ordered Mg₀.₅Zn₀.₅O (Pmc2₁, #26), zinc-site copper (Cu_Zn), chemically ordered alloy by HSE06 hybrid DFT → distance from the Cu atom to its nearest neighbour, O (charge +1) 1.89 Å, displacement of the Cu atom from the lattice site (charge +1) 0.07 Å, distance from the Cu atom to its nearest neighbour, O (charge 0) 1.92 Å, displacement of the Cu atom from the lattice site (charge 0) 0.05 Å, distance from the Cu atom to its nearest neighbour, O (charge -1) 2.06 Å, displacement of the Cu atom from the lattice site (charge -1) 0.09 Å
ordered Hf₀.₅Zr₀.₅O₂ (Cmmm, #65), zirconium-site copper (Cu_Zr) by r2SCAN meta-GGA → distance from the Cu atom to its nearest neighbour, O (charge +3) 1.86 Å, displacement of the Cu atom from the lattice site (charge +3) 0.21 Å, distance from the Cu atom to its nearest neighbour, O (charge +2) 1.88 Å, displacement of the Cu atom from the lattice site (charge +2) 0.23 Å